Simulation summary

1. Cu(111) (clean surface), surface Cu atom (bonded to 9 Cu, and to Al of the adsorbate; level with the adsorbate-free surface's top heavy atom) beside intact adsorbed AlH3(NMe3), coverage 1.14 per nm²: r2SCAN on r2SCAN+rVV10 geometries (remark: at best metastable, as a reacted form is lower) Bader atomic charge q(Cu) in the electronic ground state -0.11 e, final-state partial charge on Cu from Bader analysis, including the charge of the core hole 0.38 e
2. cubic copper oxide (Cu2O) (Pn-3m, #224), Mg_Cu-Va_O complex, charge -1, atom: Cu with 1 O at 1.94 Å and 3 Cu at 2.41 to 2.48 Å, bonded to the defect's own Cu: r2SCAN meta-GGA ground-state q_Bader(Cu) 0.20 e, change in Cu Bader charge relative to the perfect crystal -0.35 e